Calculated properties

r2SCAN on HSE06 geometries gives Si on In's site next to Zn on In's site in bixbyite In2O3 [Ia-3] (charge +1, spin 1/2, on the In site with 6 O at a mean 2.19 Å and the In site with 6 O at a mean 2.19 Å, about C1 symmetry, nucleus: In with 6 O at 2.14 to 2.41 Å, 2.19 Å from the atom with the most spin) (remark: a lower, rearranged state exists; the isotropic part lacks core polarization) a Fermi contact hyperfine parameter a of ¹¹⁵In of -93.2 MHz and an axial hyperfine parameter b for indium-115 (with A∥ = a + 2b) of 0.94 MHz. harmonic transition-state theory on r2SCAN+rVV10//rev-vdW-DF2 predicts that hydrogenation of the surface acac ligand to Hacac* by N$_2$H$_4$*, leaving NH$_2$NH*, on Rh(100) (Hacac: acetylacetone (enol), acac: acetylacetonate) (remark: the same calculation in rev-vdW-DF2 missed its lab check on barriers) has a log10 of the reverse rate coefficient in s⁻¹ per surface site at 300 °C, for unit coverages of the reacting species of 5.8. rev-vdW-DF2 gives the reaction Hf(Cp)* → Hf(cyclo[CCHCHCHCH])* + H* on Hf/N-terminated HfN(100) a length of the breaking C-H bond in the transition state of 1.62 Å, an imaginary frequency of the transition state (magnitude, rigid slab) of 1035 cm⁻¹, a transition-state net Bader charge of the adsorbate of -0.34 e and a zero-point energy contribution to the forward activation barrier of -0.19 eV. LC-ωPBE-D3(BJ)/SMD//B3LYP-D4 gives OH⁻ attack on Si(SiH$_3$)$_3$–Br (molecular model of silicon after a halogen etch) in water with rupture of the Si–Br bond (no further explicit waters, etchant at 1 mol/L, direct path with no adduct) (remark: this method missed its lab check; the change with temperature is unreliable; rough, as its top isn't a saddle; with so few waters the barrier may be far off) a common logarithm of the transition-state theory (TST) rate per bond per second in 1 molar etchant at 80 °C of 8.7. binary-encounter-Bethe (BEB) theory on G0W0 levels//ωB97X-D3(BJ) gives gaseous Sb(OEt)3 (name: triethoxoantimony) (remark: not checked against measurements) a total EI cross section (70 eV) of 27.2 Å², a total EI cross section (100 eV) of 26.7 Å², a total EI cross section (200 eV) of 21.4 Å², a total EI cross section (500 eV) of 12.7 Å² and a total EI cross section (1000 eV) of 7.71 Å². r2SCAN with HSE06 band edges gives a Ru interstitial defect (Ru$_{\mathrm{i}}$) in cubic Sc$_2$O$_3$ [Ia$\bar{3}$] (remark: a lower state may be missing; a further charge may be stable) a maximum stable charge state of 3 e and a lowest stable net charge of 0.00 e. r²SCAN gives Ga on Hf's site near the interface of amorphous HfO2 on amorphous InGa3Zn2O8 (0.8 Å into the amorphous HfO2 from interface 2, at a site bonded to 6 O) (remark: one site in one model; involves a charge at which the stack's own anions bond to each other; the same calculation in HSE06 missed its lab check) an E(+1/-1) − E$_V$, with E$_V$ of amorphous InGa$_3$Zn$_2$O$_8$ of 0.30 eV. HSE06-D3(BJ)//r2SCAN+rVV10 with a ωB97M-V cluster correction gives the reaction CH3* + H* → CH4(g) (recombinative desorption) at two top atoms that face each other across a trough (Si-CH3 and Si-H) on Si(110) surface with its remaining dangling bonds terminated by H (1.25 nm² cell) (remark: r2SCAN+rVV10 missed its lab check on barriers) an activation energy relative to the initial point of the path of 3.26 eV. HSE06 gives an N vacancy with added 2 H near the interface of SiO2 on the polar faces of Al0.25Ga0.75N (1.3 Å into the Al0.25Ga0.75N from interface 1, the metal face, (0001), of Al0.25Ga0.75N against SiO2) (remark: one site in one model; its depth differs with its charge) a total spin magnetic moment (q = -3) of 0.00 Bohr magnetons. r2SCAN+rVV10 gives the reaction La-O + CH3OH → La-OCH3 + H-O of one molecule with one La-O bond in amorphous LaAlO$_3$ network (at one 2.79 Å bond picked for a low transition state, with the attacked La bonded to 6 O, and the leaving O to 4 La at angles of 87°, 127° and 130° to the bond) (remark: this method missed its lab check on reaction energies; a learned potential made the glass; other bonds change too; the search is unsure in glasses with a metal; the molecule falls apart with no barrier; the attacked bond doesn't fully break) an E(product) − E(empty glass) − E(free molecule) of -1.08 eV. ωB97M-V/SMD//B3LYP-D4 predicts that the second transition state in the aqueous oxidation of the Ge-Si bond of Ge(OH)2-Si on an edge of a ten-atom cage cut from silicon and capped with H, as on a (100) face, with Si elsewhere (a cluster model of SiGe) by peracetic acid (3 further explicit waters, etchant at 1 mol/L, multistep oxidation; at this point: Ge-O forms, Ge-Si breaks and O-O breaks) has a bond order (Wiberg) of the Ge–Si linkage to the departing fragment of 0.64, a central Ge atomic charge (IAO) of 0.71 e, an intrinsic atomic orbital (IAO) charge of the departing silicon of 0.45 e and a Wiberg index of the developing Ge···O bond of 0.11. PBEsol on rescaled r2SCAN geometries predicts that a free-standing 0.45 nm diameter [110] nanowire of OsAl [Pm$\bar{3}$m] (5 atoms per repeat, as Al3Os2) (remark: partly reconstructed from the ideal cut) has a Fermi-level DOS per atom of 1.12 states/(eV atom). r2SCAN molecular dynamics gives the recoil ejection of SiF2 from the surface of 2×1-reconstructed Si$_{0.5}$Ge$_{0.5}$(100) with one H on each dimer atom, modified by H-to-F replacement at 4.9 per nm² (kick along the outward normal to the group SiF2 as a whole, which has 2 Si-Si bonds to the surface and whose Si lies 3.01 Å below the highest atom, 1.22 nm² cell at 0 K, one trajectory after a recoil of 5.502 eV) a change in SiF$_2$ height from 0 to 488.8 fs of 3.50 Å, a change in SiF$_2$ height from 0 to 572.8 fs of 4.00 Å and a change in SiF$_2$ height from 0 to 652.3 fs of 4.50 Å. PBEsol ΔSCF on r2SCAN geometries gives a Ca–Si defect pair (CaHf–SiHf) in monoclinic HfO$_2$ [P2$_1$/c] (charge -2, atom: Si with 4 O at 1.62 to 1.72 Å, part of the defect) (remark: such values missed their lab check; the frozen core may make Si's shifts 10 to 20% too large) a ΔE$_B$(Si 2p) relative to Si_Hf (q = 0) of -0.65 eV. r²SCAN predicts that layered hexagonal (held flat) GaN with Be on 8.33% of the cation sites and Ti on 8.33% of the cation sites (stress-free, one quasi-random Ga40Be4Ti4N48 cell) (remark: not checked against measurements) has an energy relative to the wurtzite-type (B4) structure of 377.6 meV per formula unit. HSE06//r2SCAN+rVV10 predicts that the removal of one surface atom as H2O(g) on SrO-ended tetragonal SrTiO$_3$(001) after HF adsorption at 7.4 per nm² on the bare surface (1.21 nm² cell) (remark: not checked against measurements; a rebuilt layer, which a real surface needn't reach; an upper bound) has a removal energy at the easiest site found, with any ligands taken from the surface of 0.79 eV. r²SCAN predicts that a Ga atom (with a share of the trapped electrons; neighbours O at 1.90, 1.91 and 1.92 Å; H at 2.17 Å; nearest metal Ga at 2.38 Å; 1.44 Å from the defect) at an O vacancy holding one H (charge -1; as H on metal; the missing O was bonded to 1 In and 2 Ga; nearest metals Ga at 1.4 Å, Ga at 1.6 Å, In at 2.4 Å, Ga at 2.8 Å and Ga at 3.4 Å) in amorphous In-Ga oxide (In:Ga = 1:5) (remark: not checked against measurements; a learned potential made the glass; metals trap two of the electrons, and in HSE06 such forms are almost never as stable as charge +1; without the cell's charged background, about 0.2 eV higher per unit of positive charge; with the core hole its sign may differ) has an initial-state chemical shift of the Ga 1s binding energy from its mean in the defect-free film of -0.08 eV and an initial-state Ga 1s core-level binding energy shift relative to the same atom in the defect-free structure of -0.01 eV. TASK predicts that C_i near the Al$_2$O$_3$/4H-SiC(0001) interface (0.7 Å into the amorphous Al2O3 from interface 1, the Si face, (0001), of 4H-SiC against Al2O3, bonded to 1 C + 3 Si at charge +2, bonded to 4 Si at charge -2) (remark: one site in one model; includes a wider rearrangement of the stack; the defect moves or rebonds away from this site; not converged with the cell's size; the same calculation in HSE06 missed its lab check) has an effective U for charge state -1 of -0.72 eV. r2SCAN on HSE06 geometries predicts that a Ga–N defect pair (GaZr–NO) in monoclinic ZrO$_2$ (charge -1, spin 1/2, on the O site with 3 Zr at a mean 2.09 Å, about C1 symmetry, nucleus: O with 1 Ga at 1.93 Å and 2 Zr at 2.01 to 2.13 Å, 2.82 Å from the atom with the most spin) (remark: this charge is never the stable one; in a test radical the isotropic part was over 25% off the all-electron value) has an a$_{iso}$(¹⁷O) of -4.42 MHz and a ¹⁷O anisotropic HFCC A$_{aniso}$ (A∥ = A$_{iso}$ + 2A_aniso) of -2.39 MHz. RPBE ΔSCF on r2SCAN+rVV10 geometries predicts that an Ir atom (bonded to 5 C, and to 3 Ir of the surface) of intact adsorbed (1,3-cyclohexadiene)(methylcyclopentadienyl)iridium on clean Ir(111) surface (coverage 0.98 per nm²) (remark: its lab check passed, but had no case like this; partly dissociated, with a bond stretched by over 18%; less sure for a transition metal in a compound) has an Ir 4f7/2 binding energy (referenced to the Fermi level, calibrated to one measured line) of 60.83 eV and an Ir 4f7/2 binding energy shift relative to the substrate peak of 0.03 eV. PBE0-D3(BJ)//ωB97X-D3(BJ) predicts that the reactant complex of the gas-phase protolysis Al(CH3CH(CH3)O)(CH3)2 + CH3OH → Al(CH3O)(CH3)2 + CH3CH(CH3)OH (singlet) (remark: not checked against measurements) has a relative enthalpy ΔH at 298 K (isolated reactants taken as zero) of -81.2 kJ/mol. r2SCAN+rVV10 predicts that the band of the symmetric C-H stretch of CH3 bonded to Si (3 modes per cell) at the reacting site after the step SiMe3(NMe2) → SiMe3* + NMe2* on bare Al(111) (1.1 nm² cell) (remark: such values missed their lab check in r2SCAN+rVV10; the product may have lower forms) has a harmonic vibrational frequency of the band's lowest mode of 2986 cm⁻¹ and a harmonic wavenumber of the highest mode in the band of 3002 cm⁻¹. HISS predicts that a Zn–vacancy defect pair (ZnGa–VGa) in InGaZnO$_4$ [P2/m] (with its cations ordered, net spin 0 μB at charge -2 and 1 μB at charge -3, in a metastable form at charge -2) (remark: one charge is never the lowest (negative U); may be a broken-symmetry spin state; a lower electronic state was found; the pair isn't bound at some charges; the carrier's state changes on the way, so the curve is extrapolated; the carrier changes its orbital on the way; such barriers missed their lab check, and real ones can be far lower) has an activation barrier for capture of an electron at charge -2, Marcus model of 0.08 eV. r2SCAN on r2SCAN+rVV10 geometries gives one NH3 molecule in amorphous GeSe$_2$ network (remark: not checked against measurements; a learned potential made the glass; in some cells counted from a lower form of the glass) an E$_{sol}$ (most stable site, vs. free gas, < 0 if bound, median of 5 cells) of -0.45 eV. LAK on r2SCAN geometries predicts that a Ga atom (with a share of the trapped electrons; neighbours O at 1.91, 1.94, 1.96 and 2.05 Å; nearest metal Zn at 2.59 Å; 1.55 Å from the defect) at an O vacancy (charge 0; the missing O was bonded to 2 Ga and 1 Zn; nearest metals Zn at 1.5 Å, Ga at 1.6 Å, Ga at 1.8 Å, Ga at 3.1 Å and Ga at 3.3 Å) in non-crystalline Ga-Zn oxide of metal composition Ga:Zn = 2:1 (remark: such values missed their lab check; a learned potential made the glass; the sign means little, as η is near 1) has a C_Q (e²qQ/h) of ⁷¹Ga of -11.5 MHz and a η$_Q$ of 0.84. r²SCAN gives a N–vacancy defect pair (NO–VO) in α-Al$_2$O$_3$ (charge +3, C2 symmetry, atom: the defect's N, with 1 O and 2 Al as neighbours) a largest eigenvalue of the on-site force-constant matrix (all other atoms held fixed) of 46.0 eV/Å², a middle eigenvalue of the on-site force-constant matrix with all other atoms held fixed of 14.9 eV/Å² and an on-site force constant along the softest direction (all other atoms fixed) of 3.87 eV/Å². r2SCAN+rVV10 predicts that a single chromium atom on the (100) face of silver has an energy change on exchange with a surface atom of -0.240 eV. TASK on r2SCAN geometries predicts that GaSb (F-43m) at a substitutional Sc doping level of 5.5×10²⁰ cm⁻³ (Ga-site dopant fraction x = 3.12%) (periodic array of neutral dopants, at the undoped r2SCAN+rVV10 lattice, no spin-orbit coupling) (remark: the same calculation in HSE06 missed its lab check) has a theoretical Δ(E$_C$ − E$_V$) on doping for the host-like band edges of 0.140 eV. r2SCAN+rVV10 predicts that the band of the antisymmetric Si-O stretch of O bonded to C and Si (mixed with the skeletal bend at Si bonded to C, N and two O; one mode per cell) at the reacting site after the step N-H* + Si(nPr)(OMe)3 → N-Si(nPr)(OMe)2* + MeOH on β-Si3N4(0001) with 6.0 NH2 and 6.0 NH per nm² (1.5 nm² cell) (remark: such values missed their lab check in r2SCAN+rVV10; the product may have lower forms) has a harm. freq. of 825 cm⁻¹. PBEsol on HSE06 geometries predicts that a F–Y defect pair (FO–YHf) in ordered Hf$_{0.5}$Zr$_{0.5}$O$_2$ [Pc] (polar orthorhombic phase, Hf and Zr in alternate (001) planes, charge -1, spin 1/2, on the O site with 1 Hf and 2 Zr at a mean 2.11 Å, about C1 symmetry, nucleus: Zr with 6 O at 2.11 to 2.39 Å and 1 F at 2.18 Å, with the most spin) (remark: this charge is never the stable one) has a N↑ − N↓ in the atom's Voronoi cell of 0.340 electrons. PBE0-D3(BJ)/SMD//B3LYP-D4 predicts that the aqueous cleavage of the Si-N bond of Si(NH2)3-N(CH3)SiH3 (a cluster model of SiCN) by HF with H3O⁺ (3 further explicit waters, etchant at 1 mol/L, its parts already together, associative path) (remark: this method missed its lab check) has a ΔG of the first intermediate (adduct) vs. separated reactants at 25 °C of -50.7 kJ/mol, a free energy at 25 °C of the second activated complex (2 hydrogen transfers) relative to the sum of the individual reactant free energies of -52.0 kJ/mol, a relative Gibbs energy of the adduct INT2 (25 °C, separated reactants as zero) of -96.7 kJ/mol, a Gibbs free energy of TS3 (2 H transfers) relative to the separated reactants at 25 °C of -84.7 kJ/mol and a Gibbs energy of the third reaction intermediate (adduct) minus the summed Gibbs energies of the individual reactants at 25 °C of -96.1 kJ/mol. HSE06+D3(BJ)//r2SCAN+rVV10 gives a 2-atom Ti cluster on monolayer MoTe2 (lowest form found, unreacted with the surface) (remark: the same calculation in r2SCAN+rVV10 missed its lab check; its magnetic state differs between methods) a per-atom dissociation energy of the supported cluster into isolated adatoms of 0.42 eV, a detachment energy of one atom to an isolated adatom of 0.85 eV and a binding energy per atom relative to free atoms (positive = bound) of 2.40 eV.